Calculated properties

Crystal; Symmetry; System; Theory; Mean specific surface energy [J m⁻²]; Mean direction-averaged surface stress (tensile positive) [N/m]
Nb7Mo(001) slab; #123; Nb termination above Nb, Nb, Nb and Nb and, on the other side, Nb termination above Mo; r²SCAN; 2.54; 0.9
cubic Laves phase CaNi2(111) slab; -; Ni termination above Ca and, on the other side, Ca termination above 3 Ni; r²SCAN; 1.21; 2.5